DFT results

1. TiRu2Ge [P4/mmm]: DFT (PBEsol) V/N 13.6 Å3/atom
2. ordered Mg0.25Zn0.75O [P-43m], [001] axis strained uniaxially by -3%: DFT (r2SCAN) V/N 11.8 Å3/atom